{"formula": "ordered CoSeBr0.75Cl0.25", "sg": "P1", "xc": "rev-vdW-DF2", "remark": "doubtful: it includes the strain energy of another functional's geometry", "alloy formation enthalpy from the C2/m parent compounds CoSeBr and CoSeCl [meV/atom]": 1.948}